Simulation summary

underdense amorphous InGaZnO4 of density 4.75 g/cm³, In atom (bonded to 5 O; to 6 O without the defect; 2.55 Å from the defect) at interstitial H (charge -1; as a hydroxyl; nearest metals In at 2.5 Å, Zn at 2.6 Å, In at 2.8 Å, Zn at 2.8 Å and Zn at 2.8 Å)
functional: DFT-r2SCAN
remark: not checked against measurements; a learned potential made the glass; metals trap two of the electrons, and in HSE06 such forms are almost never as stable as charge +1; includes a lasting rearrangement of the glass; without the cell's charged background, about 0.2 eV higher per unit of positive charge; with the core hole its sign may differ
initial-state In 1s core-level binding energy shift relative to the In average in the defect-free film: 0.25 eV
In 1s binding energy shift without final-state effects, relative to the same atom in the absence of the defect: 0.50 eV